According to r2SCAN+rVV10, C6H16F4N2Si (space group #4) has an electron effective mass of 1.40 m_0.
At the r2SCAN+U level, betaII-Li2MnSiO4 shows a Vzz(Li) of -0.032 ×10²¹ V/m², a lithium electric field gradient (EFG) asymmetry parameter of 0.50, a Li NQCC (absolute value) of 0.031 MHz, a position of the highest-frequency peak in the lithium NQR spectrum of 0.016 MHz, a Vzz(Mn) of -3.42 ×10²¹ V/m² and a manganese electric field gradient (EFG) asymmetry parameter of 0.51.